Calculated properties

Al2HgCu2S5 (Cm), Cm ordering, 53% unlike pairs; DFT-r2SCAN (remark: doubtful: it includes the strain energy of another functional's geometry); E − E(Cm order, 68% unlike pairs) 57.59 meV per atom